DFT results

Formula	Symmetry	Theory	Electron effective mass mn* (density of states) [m_e]	Effective conduction band density of states (300 K) [cm⁻³]	Energy separation to the next conduction band [eV]	Hole mass [m_e]	Valence band DOS mass [m_e]	Effective DOS Nv (T = 300 K) [cm⁻³]
C14H14N8S4	P21/c	r2SCAN+rVV10	19	2.1e+21	0.00	40	18	1.9e+21